With PBE0-D3(BJ), we obtain for the gas-phase reaction ReCp(CO)2(NCMe) → ReCp(CO)2 + MeCN (NCMe: acetonitrile) a Re-N internuclear distance to the outgoing ligand in the undissociated reactant of 2.013 Å, a total Wiberg-Mayer bond order to the leaving ligand of 0.61, a compliance-based force constant of the bond that breaks of 236 N/m, a QTAIM charge of the leaving ligand in the reactant of -0.10 e and an electronic dissociation energy to unrelaxed fragments of 199 kJ mol⁻¹.